DFT results

| crystal | space group | theory | reflectance (450 nm) [%] | reflectance (550 nm) [%] | reflectance (633 nm) [%] | reflectance (650 nm) [%] |
|---|---|---|---|---|---|---|
| MgHf₂ZrRh₄ | R3̄m, #166 | r²SCAN | 41 | 34 | 40 | 42 |